MgZnPI, two-dimensional (2D) nanosheet, uniaxial strain εyy = +2%, y in-plane and ⊥ shortest lattice vector by DFT (LDA) (remark: doubtful) → IP 3.34 eV
ZrPtS2Se2, two-dimensional (2D) nanosheet, in-plane strain: +1.6%, biaxial by DFT-PBEsol (remark: doubtful) → electron affinity χ 5.23 eV
CdSnO3 [C2/m], +2% biaxial strain in the (001) plane, other dimensions held by MACE-MPA-0 (machine-learned potential) → energy relative to the unstrained structure 8.471 meV/atom, average in-plane stress (σxx + σyy)/2 (tensile > 0) 4.567 GPa
Mg6SeTe5 [#65], (001) plane strained biaxially by +2.4% by DFT-r2SCAN (remark: without LO-TO splitting) → highest-frequency Γ mode without LO–TO splitting 209 1/cm
SiC3 [#160], (0001) plane strained biaxially by -0.75% by DFT-PBEsol → strain along the (0001) plane normal 0.161 %
Si3C [#11] by MS2 (remark: doubtful: it includes the strain energy of another functional's geometry) → formation energy from the elements 0.69 eV/atom
NbWS2Se2 [P3m1] by PBE+D3(BJ) → resistivity–mean free path product in the basal plane 20.56 10⁻¹⁶ Ω m², c-axis resistivity scaling figure of merit (ρ0λ) 175.2 10⁻¹⁶ Ω m², ν_VRH 0.238
WTe2 [#31] by r2SCAN+D3(BJ) → volume per atom 26.1 Å3/atom